DFT results

According to DFT-r2SCAN, an O atom (bonded to 2 In and 1 Zn at 1.90 to 2.09 Å) in low-density a-InGaZnO₄ (ρ = 5.24 g/cm³) (sample 5, generated by quenching, no defect introduced) (remark: such values missed their lab check; a learned potential made the glass) has a quadrupole coupling C_Q of ¹⁷O of 4.50 MHz and a field-gradient asymmetry η of 0.50.